Calculated properties

With DFT (PBE), we obtain for hexagonal close-packed palladium (-1% biaxial strain in the (10-10) plane) a near-Fermi-level density of states (DOS, window half-width ≈ 0.2 eV) of 2.449 states/eV per atom, a total energy per atom referenced to zero strain of 1.887 meV atom⁻¹ and an average in-plane stress (σxx + σyy)/2 (tensile > 0) of -1.790 GPa.
Calculations on orthorhombic TiTaSi4 (F222) with DFT (PBE) yield a longest Ti bond length in the first coordination shell of 3.231 Å.
With HSE06@PBE, we obtain for Se (P21/c) (-1.5% biaxial strain in the (001) plane) a calculated minimum direct band gap of 1.906 eV. Experiment gives unstrained Se (β, P21/c) a band gap of 1.74 eV.
With GLLB-SC, we obtain for rhombohedral SiGe2N4 (R3m) a calculated minimum direct band gap of 3.736 eV.